- ZrV2CN2 (P3m1, No. 156): DFT (PBEsol) density of states N(E) averaged over approximately E_F ± 0.2 eV 0.610 states/eV per atom